Simulation summary

Crystal  Symmetry  Case  Theory  Remark  Result
low-density amorphous InGaZnO₄ (5.24 g/cm³) containing one interstitial O₂ molecule  -  void-adjacent site whose q = 0 configuration is triplet O₂ with neither O metal-bound  r²SCAN  a learned potential made the glass; not checked against measurements, and a related check on crystals missed; one site in one model; in a larger cell the conduction band may take its electrons; includes a lasting rearrangement of the glass  (2−/0) thermodynamic transition level below the conduction band edge 0.02 eV
c-silicon  -  Au interstitial defect (Auᵢ), charge 0, spin 1/2, about Td symmetry, nucleus: Si with 4 Si at 2.35 to 2.36 Å, 4.55 Å from the atom with the most spin, mean of 12 alike  HSE  this charge is never the stable one; probably depends on the cell's size; the isotropic part lacks core polarization  ²⁹Si HFC Axx (principal value of smallest magnitude) -0.98 MHz; median-magnitude eigenvalue of A(²⁹Si) -1.09 MHz; ²⁹Si principal hyperfine coupling constant of largest magnitude -3.64 MHz
RhIn₃  P4₂/mnm, no. 136  DFT-r2SCAN optimised crystal structure  r²SCAN + Boltzmann transport with a constant mean free path  this method missed its lab check; the bands' parts of the mean Hall coefficient nearly cancel, so unequal scattering could change even its sign  295 K Hall concentration (unsigned, from the mean Hall coefficient) 1.85 ×10²² cm⁻³; Hall mobility μH at 295 K per nanometer of mean free path 0.822 cm²/(V s)
gaseous MoO2Cl2(PMe3)  -  -  PBE0-D3(BJ)  -  dipole moment 7.50 D; HOMO eigenvalue -7.75 eV; calculated HOMO/LUMO gap, ΔEH-L 4.89 eV; zero point energy 326.0 kJ/mol; standard entropy S° at 298 K 489 J/(mol K); wavenumber of the strongest IR-active mode in the harmonic approximation 990 cm^-1
aluminum  Fm3̄m, no. 225  Au substituting for Al at the (111) coherent twin boundary, ΔE = E(site) − E(bulk site)  PBEsol on rescaled r²SCAN geometries (VASP)  not checked against measurements  relative energy of the site with local hexagonal stacking at a distance of 0.0 Å from the middle of the fault -0.018 eV; E_seg (cubic stacking, 2.3 Å from the fault midplane) 0.059 eV
gas-phase reaction TiCl4 + HF → TiFCl3 + HCl  -  -  ωB97M-V//PBE0-D3(BJ)  not checked against measurements  molar enthalpy of reaction, Δ_rH_m, at 298 K -28.1 kJ/mol; Gibbs free energy of reaction at 298 K and 1 bar -32 kJ/mol; Gibbs free energy of reaction at 500 K and 1 bar -35 kJ/mol; Gibbs free energy of reaction at 700 K and 1 bar -39 kJ/mol
gaseous CHCl2Br  -  name: bromodichloromethane  binary-encounter-Bethe (BEB) theory on Hartree-Fock orbitals with an ωB97M-V threshold  not checked against measurements  peak total electron-impact ionisation cross-section 11.9 Å²; E(σ_max) for electron-impact ionization 70 eV
gas-phase dissociative ionization e⁻ + Mo(C4H6)(CO) → Mo(CO)⁺ + 1,3-C4H6 + 2 e⁻  -  ligand: butadiene  CCSD(T)//ωB97X-D3(BJ)  not checked against measurements; a large triples correction  thermodynamic threshold energy at 0 K 9.32 eV
Rh  Fm-3m  Si on Rh's site  PBEsol on r²SCAN geometries  not checked against measurements  E_sol(Si) vs. bulk Si -1.48 eV
Pca2_1 Hf₀.₅Zr₀.₅O₂(001) ferroelectric capacitor with Si-terminated MoSi₂(001) electrodes under short-circuit boundary conditions  -  8 cation planes thick, ordered alloy, tetragonal MoSi2 strained to fit the film, abrupt single-domain model, polarization counted from cubic fluorite  LDA on r²SCAN+rVV10 geometries  the same calculation in r2SCAN+rVV10 missed its lab check; includes any change in the interface's bonding  ferroelectric modulation of the electron barrier height (polarisation away from minus towards the electrode) -0.62 eV
protolytic elimination of HN(CH₃)₂ from SiH₃N(CH₃)₂ + N₂H₄ to form SiH₃NHNH₂ in the gas phase  -  -  r²SCAN-D4//ωB97X-D3(BJ)  the same calculation in ωB97M-V missed its lab check on activation energies  activation enthalpy at 298 K relative to the separated reactants on the singlet surface 77.1 kJ/mol
the gas-phase insertion RhCl(CO)2 + SiCl2 → Rh(SiCl3)(CO)2  -  -  PBE0-D3(BJ)//ωB97X-D3(BJ)  the same calculation in ωB97M-V missed its lab check on transition metals' reaction enthalpies  H(products) − H(reactants) at 298 K -229.8 kJ/mol
bare Cu(111)  -  intact adsorbed AsCl3, coverage 1.14 per nm²  r²SCAN on r²SCAN+rVV10 geometries  at best metastable, as a reacted form is lower  work function (WF) of the surface with the adsorbed species 5.13 eV
zinc-blende indium antimonide  F4̄3m, no. 216  As-for-In substitution (As_In)  HSE  this method missed its lab check  lowest charge state that is stable 0.00 e
the reaction SiHCl3* → SiHCl2* + Cl* on Sc/Si-terminated ScSi(010) (axes c < a < b)  -  -  rev-vdW-DF2  this method missed its lab check; it probably has a faster way to split; an earlier saddle may be higher; a reactant or product has no intact minimum  TS energy vs. gas-phase reactant -3.12 eV
CH₃CH₂C(O)CHCHCHCH_ads on molybdenum (110)  -  -  rev-vdW-DF2  -  d_min(C–Mo), adsorbate C to surface Mo 2.16 Å; d_min(H–Mo), adsorbate H to surface Mo 2.08 Å; d_min(O–Mo), adsorbate O to surface Mo 2.20 Å; adsorbate C–H bond length 1.14 Å; longest C–C bond in the adsorbed species 1.53 Å; adsorbate C–O bond length 1.45 Å
amorphous InGaZnO_x (In/Ga/Zn molar ratio 1/1/4)  -  O atom (bonded to 2 In, 1 Ga and 1 Zn; 2.91 Å from the defect) at interstitial H (charge -1; as H on metal; nearest metals In at 1.8 Å, Ga at 2.4 Å, Zn at 2.6 Å, Zn at 2.7 Å and Ga at 3.3 Å)  LAK on r²SCAN geometries  such values missed their lab check; a learned potential made the glass; usually not the lowest form at this charge  NQCC C_Q for ¹⁷O -2.83 MHz
niobium  Im3̄m, no. 229  migration of a substitutional Si impurity atom into a neighboring V_Nb, hop length 2.86 Å, hop vector (0.5, 0.5, 0.5) in units of the lattice vectors a, b, c  GGA-PBEsol  not checked against measurements  migration barrier 0.76 eV
CH₃CH₂CH₂ adsorbed on Al-terminated theta-CuAl₂(001)  -  -  rev-vdW-DF2  -  d_min(C–Al), adsorbate C to surface Al 2.02 Å; C–C bond length in the adsorbate 1.53 Å
Pd–Hf pair (neutral atoms, isolated)  -  b = 0 trajectory on the lowest electronic state found, as a function of relative translational energy  scalar-relativistic r²SCAN  not checked against measurements  closest-approach distance at 300 eV 0.942 Å; closest-approach distance at 1000 eV 0.717 Å; closest-approach distance at 3000 eV 0.529 Å
carbon  Fd3̄m, no. 227  Y on a lattice site (Y_C), -1 charge state, 1 × 10²⁰ defects per cm³, at 300 K within the relaxation time approximation, excluding scattering by free carriers  HSE06 (partly with r²SCAN force constants) + T-matrix and Boltzmann transport  the same calculation in r2SCAN missed its lab check on dopants that give free carriers; from a small supercell, whose images affect the defect strongly  ν at 50% cumulative κL 11 THz; phonon mean-free-path threshold below which 50% of heat conduction occurs 150 nm
monoclinic HfO2  P21/c  P on O's site, on the O site with 3 Hf neighbours at a mean 2.08 Å, net spin 0 μB at charge +1 and 1 μB at charge 0  DD-r²SCAN  it has rearranged away from the named sites; one charge is never the lowest (negative U)  (0/+) thermodynamic transition level above the valence band edge 4.08 eV; (0/+) thermodynamic transition level below the conduction band edge 2.50 eV
gaseous Al(vinyl)3  -  -  PBE0-D3(BJ)  -  dipole moment 0.00 D; HOMO eigenvalue -7.77 eV; calculated HOMO/LUMO gap, ΔEH-L 6.24 eV; zero point energy 330.7 kJ/mol; standard entropy S° at 298 K 397 J/(mol K); wavenumber of the strongest IR-active mode in the harmonic approximation 695 cm^-1
the aqueous cleavage of the Si-O bond of Si(CH3)(OH)2-OSi(OH)3 (a cluster model of a low-k organosilicate) by HF with H3O⁺  -  3 further explicit waters, etchant at 1 mol/L, its parts already together, associative path  r²SCAN-D4/SMD//B3LYP-D4  this method missed its lab check; in ωB97M-V/SMD it lies below a neighboring minimum, so is no barrier from that side  TS3 free energy referenced to the free reactants (H transfer, 25 °C) 38.5 kJ/mol
GaN (P63mc) with Zn on 2.78% of the Ga sites (1.2×10²¹ cm⁻³)  -  periodic array of neutral dopants, at the undoped r2SCAN lattice, no spin-orbit coupling  TASK on r²SCAN geometries  the same calculation in HSE06 missed its lab check  increase in the optical absorption threshold energy 0.149 eV
non-crystalline AlOF  -  ligand transfer F* + SiCl2(CH3)2 → Cl* + SiFCl(CH3)2, which hands Cl to a top Al atom (originally bonded to 4 F and 2 O), simulation cell with a 1.39 nm² cross-section parallel to the surface  r²SCAN+rVV10  one site of one small amorphous model; the starting site has a lower form  r(Cl-Al) at the TS, bond formed 2.78 Å; r(Si-F) at the TS, bond formed 1.94 Å; Si-Cl separation at the saddle point (bond broken in the reaction) 2.44 Å; F-Al distance at the transition state, a bond that the reaction breaks, shorter of two 1.89 Å; F-Al distance at the transition state, a bond that the reaction breaks, longer of two 3.58 Å; lower bound for the TS imaginary mode (magnitude) 103 cm^-1
Zr₅CSb₃  P6₃/mcm, no. 193  DFT-r2SCAN optimised crystal structure  PBEsol + Boltzmann transport with a constant mean free path  the same calculation in r2SCAN missed its lab check  295 K Hall concentration (unsigned, from the mean Hall coefficient) 1.18 ×10²² cm⁻³; Hall mobility μH at 295 K per nanometer of mean free path 2.21 cm²/(V s)
gas-phase reaction BCl2(NiPr2) → BCl2(NHiPr) + propene  -  -  PBE0-D3(BJ)  -  modulus of the imaginary harmonic frequency of the transition structure 1702 cm^-1; RTS(C-H) for bond breaking 1.261 Å; RTS(N-C) for bond breaking 2.293 Å; forming N-H bond length in the transition state 1.563 Å
β-Si3N4(0001) with 6.0 OH and 6.0 NH per nm²  -  reaction O-H* + Mo(C6H6)2 → O-Mo(C6H6)(C6H6·H)*, 1.50 nm² cell, gas at 10 Pa  transition-state theory on optB88-vdW//r²SCAN+rVV10  r2SCAN+rVV10 missed its lab check on sticking probabilities; a lower path may exist; the slab has a lower form  Arrhenius activation energy of the reaction from the adsorbed state at 250 °C 1.39 eV; log10 of the surface reaction rate constant relative to the adsorbed state, k in s⁻¹, T = 250 °C -0.8; base-10 logarithm of the reverse rate coefficient in s⁻¹ at 250 °C 3.8
gaseous SeBr2⁺  -  doublet, cation of: selenium dibromide  ωB97X-D3(BJ)  -  zero-point energy correction 0.052 eV
aqueous conversion of H₃PO₄ and SiCl(SiH₃)₃ into HCl and Si(SiH₃)₃(OP(O)(OH)₂)  -  purely implicit solvation in pure water, undissociated molecules at 1 M  r²SCAN-D4/SMD//B3LYP-D4  checked against only a few measurements  Gibbs free energy of reaction at 25 °C 24.6 kJ/mol
interstitial H in amorphous In-Ga-Zn oxide (In:Ga:Zn = 1:1:2)  -  162-atom sample no. 6, Fermi level at the conduction band minimum, against ½H2  HSE06 (relaxed in HSE06)  a learned potential made the glass; not checked against measurements  lowest defect formation energy over all sites, charge state +1 -1.03 eV; E_form at the most stable site (q = -1, hydride only for q = -1) 0.47 eV